Simulation summary

With HSE06, we obtain for Ca on Ga's site next to Sn on Ga's site in wurtzite GaN in P63mc (in its lowest form at each charge) (remark: not checked against measurements) a defect relaxation volume for q = 0 of 17.2 Å³, a slope of the defect formation energy versus biaxial strain in the (001) plane (tensile positive) for charge state 0 of -382 meV/%, a strain derivative of the defect formation energy for uniaxial stress along [100] (tensile strain positive), charge state 0, minimum over defect orientations of -131 meV/% and a highest slope of formation energy vs. tensile strain among defect orientations, uniaxial stress along [100], charge 0 of -129 meV/%.
Calculations on the F–Nb complex (F(O)–Nb(Hf)) in monoclinic HfO2 (lowest-energy configuration for each charge state) with DD-r2SCAN (remark: not checked against measurements) yield a defect relaxation volume for q = 0 of 2.8 Å³.
With HSE06, we obtain for the B–N complex (B(Si)–N(O)) in sinoite (Si2N2O) (lowest-energy configuration for each charge state) (remark: not checked against measurements) a defect relaxation volume for q = 0 of -5.9 Å³.
Calculations on the La–H complex (La(Zr)–H(i)) in baddeleyite (ZrO2) (lowest-energy configuration for each charge state) with DD-r2SCAN (remark: not checked against measurements) yield an Ω_rel for q = -2 with E_F at the valence-band maximum of 16.4 Å³, a relaxation volume in charge state -2 with the Fermi level at the conduction band minimum of 15.8 Å³, a strain derivative of the defect formation energy, dE_f/dε, for biaxial tension in the (001) plane, q = -2, E_F at the VBM of -243 meV/% and a slope of defect formation energy vs. tensile strain, uniaxial stress along [100], charge -2, Fermi level at the valence band edge of -127 meV/%.
With r2SCAN, we obtain for interstitial C in sapphire (Al2O3) (lowest-energy configuration for each charge state) (remark: a doubtful state; not checked against measurements) an Ω_rel for q = -2 with E_F at the valence-band maximum of 15.1 Å³, a relaxation volume in charge state -2 with the Fermi level at the conduction band minimum of -0.8 Å³, a strain derivative of the defect formation energy, dE_f/dε, for biaxial tension in the (001) plane, q = -2, E_F at the VBM of -651 meV/%, a strain sensitivity of the defect formation energy under [100] uniaxial tensile stress, signed minimum over orientations (q = -2, Fermi level at VBM) of -256 meV/% and a maximum strain derivative of the defect formation energy over orientations, uniaxial tension along [100], charge state -2, Fermi level at the VBM of -208 meV/%.
With HSE06, we obtain for the S–H complex (S(C)–H(i)) in 4H-SiC (lowest-energy configuration for each charge state) (remark: not checked against measurements) an Ω_rel for q = +1 with E_F at the valence-band maximum of 12.2 Å³, a relaxation volume in charge state +1 with the Fermi level at the conduction band minimum of 12.5 Å³, a strain derivative of the defect formation energy, dE_f/dε, for biaxial tension in the (001) plane, q = +1, E_F at the VBM of -344 meV/%, a strain sensitivity of the defect formation energy under [100] uniaxial tensile stress, signed minimum over orientations (q = +1, Fermi level at VBM) of -138 meV/% and a maximum strain derivative of the defect formation energy over orientations, uniaxial tension along [100], charge state +1, Fermi level at the VBM of -132 meV/%.
Calculations on the Al–Zn complex (Al(Si)–Zn(Si)) in diamond cubic Si (lowest-energy configuration for each charge state) with r2SCAN yield a defect relaxation volume for q = 0 of 7.4 Å³, a minimum dE_f/dε over defect orientations for biaxial tensile strain in the (001) plane, charge state 0 of -85 meV/%, a (dE_f/dε_∥)_max over orientations, (001) biaxial strain, tension positive, q = 0 of -42 meV/%, a strain derivative of the defect formation energy for uniaxial stress along [110] (tensile strain positive), charge state 0, minimum over defect orientations of -106 meV/% and a highest slope of formation energy vs. tensile strain among defect orientations, uniaxial stress along [110], charge 0 of 27 meV/%.
With r2SCAN, we obtain for the Sc–vacancy complex (Sc(Hf)–V(O)) in ZrHfO4 in Pc (alloy with ordered site occupancies, energetically preferred defect structure taken separately for each charge) (remark: not checked against measurements) an Ω_rel for q = +1 with E_F at the valence-band maximum of 0.6 Å³, a relaxation volume in charge state +1 with the Fermi level at the conduction band minimum of 2.7 Å³, a strain derivative of the defect formation energy, dE_f/dε, for biaxial tension in the (001) plane, q = +1, E_F at the VBM of 37 meV/% and a slope of defect formation energy vs. tensile strain, uniaxial stress along [100], charge +1, Fermi level at the valence band edge of 9 meV/%.
Calculations on the Mg–N complex (Mg(In)–N(O)) in bixbyite In2O3 (lowest-energy configuration for each charge state) with HSE06 (remark: the pair may not be bound; not checked against measurements) yield an Ω_rel for q = -1 with E_F at the valence-band maximum of -0.5 Å³ and a relaxation volume in charge state -1 with the Fermi level at the conduction band minimum of -6.4 Å³.
Calculations on the Li–Si complex (Li(Zn)–Si(Zn)) in zincite (ZnO) (lowest-energy configuration for each charge state) with DD-r2SCAN (remark: not checked against measurements) yield an Ω_rel for q = +1 with E_F at the valence-band maximum of -4.7 Å³, a relaxation volume in charge state +1 with the Fermi level at the conduction band minimum of -2.2 Å³, a strain derivative of the defect formation energy, dE_f/dε, for biaxial tension in the (001) plane, q = +1, E_F at the VBM of 30 meV/%, a strain sensitivity of the defect formation energy under [100] uniaxial tensile stress, signed minimum over orientations (q = +1, Fermi level at VBM) of 6 meV/% and a maximum strain derivative of the defect formation energy over orientations, uniaxial tension along [100], charge state +1, Fermi level at the VBM of 12 meV/%.
Calculations on the As–Mg complex (As(Ga)–Mg(Ga)) in zinc-blende GaAs in F-43m (lowest-energy configuration for each charge state) with HSE06 yield an Ω_rel for q = -1 with E_F at the valence-band maximum of 17.4 Å³, a relaxation volume in charge state -1 with the Fermi level at the conduction band minimum of -1.4 Å³, a min. slope of formation energy vs. (001) biaxial tensile strain across orientational variants of the defect, q = -1, E_F = VBM of -92 meV/%, a max. slope of formation energy vs. (001) biaxial tensile strain across orientational variants of the defect, q = -1, E_F = VBM of -86 meV/%, a strain sensitivity of the defect formation energy under [110] uniaxial tensile stress, signed minimum over orientations (q = -1, Fermi level at VBM) of -66 meV/% and a maximum strain derivative of the defect formation energy over orientations, uniaxial tension along [110], charge state -1, Fermi level at the VBM of -18 meV/%.
With r2SCAN, we obtain for the Fe–Si complex (Fe(Ga)–Si(Ga)) in monoclinic Ga2O3 (lowest-energy configuration for each charge state) (remark: not checked against measurements) a defect relaxation volume for q = 0 of 0.1 Å³.